When Y2NpO6 [P42/mnm] is calculated with DFT-r2SCAN, the mean atomic volume is 15 Å3/atom.
We ran DFT-r2SCAN on LaIrPtGa5 [Imm2] and found that its mean atomic volume is 19 Å3/atom.
When ThOs2B2 [Fddd] is calculated with DFT-r2SCAN, the mean atomic volume is 15 Å3/atom.
When CoRh2IrO8 [P2/m] is calculated with r2SCAN+U, the mean atomic volume is 10 Å3/atom.